Calculated properties

Task: estimate the r2SCAN result for tetragonal Ca2GaON [P4/nmm, No. 129].
Answer: volume 15.0 Å³ per atom

Q: What does r2SCAN give for PrMg4Zr [P4/nmm]?
A: The density is 3.77 g/cm³ and the states at Fermi level is 0.618 per eV per atom.

Task: estimate the DD-RSH-CAM, with the vacuum from r²SCAN+rVV10 result for the ilmenite-type KSbO3(0001) surface (atoms: as cut).
Answer: ionisation energy by DD-RSH-CAM 5.83 eV and electron affinity by DD-RSH-CAM -0.67 eV

Task: estimate the r2SCAN result for cubic Nb3Ru [Pm-3n, No. 223].
Answer: volume 17.0 Å³ per atom

Q: What does VASP (PBE) give for the (001) surface of Si-containing Ge at +0.5% strain and a relative I chemical potential of −0.4 eV?
A: The surface energy is 0.712 J/m², the distance to a phase boundary is 0.040 eV and the segregation energy is -0.0998 eV.

Q: What does r²SCAN+rVV10 give for orthorhombic K2PtF6 [Pnma, No. 62]?
A: The calculated band gap is 3.24 eV.

Q: What does r²SCAN+rVV10 give for CeAsH [P63/mmc]?
A: The net magnetic moment is 0.00 μB per atom.

Q: What does HSE06 give for three-coordinate oxygen vacancy neighboring tin in HfO2 at a relative chemical potential Δμ(O) of −3 eV?
A: The depth of the first electron is 2.30 eV, the relaxation energy of the first electron is 1.68 eV, the correlation energy U is -0.621 eV and the binding energy is 0.417 eV.

Q: What does r²SCAN+rVV10 give for rhombohedral Ta2AsSe2 [R3m, No. 160]?
A: The exfoliation energy is 25.7 meV/Å².

Q: What does r2SCAN give for orthorhombic RhCu2Be2 [Cmmm, No. 65]?
A: The density is 7.90 g/cm³, the energy above competing phases is 54 meV/atom, the cohesive energy is 4.48 eV/atom and the states at Fermi level is 0.29 per eV per atom.

Q: What does HSE06 give for orthorhombic Na3NO4 [Pmn21, No. 31]?
A: The calculated band gap is 5.34 eV.

Task: estimate the r2SCAN result for monoclinic BaGaO(BO3) [C2/c, No. 15].
Answer: formation energy -2.68 eV per atom